Calculations on Zr<sub>4</sub>CoAg(101) (P4/mcc) (4.1 Å thick film) with r2SCAN meta-GGA yield a nearest-neighbor distance averaged over all atoms of 2.537 Å, a slab thickness between the outermost nuclei of 2.751 Å and a min. internuclear distance of 2.351 Å.
Calculations on Ca2PdAu3In2 (P3m1) with r2SCAN+SOC yield a D(E) averaged from about 0.4 eV below to about 0.4 eV above E<sub>F</sub> of 0.417 states/eV per atom.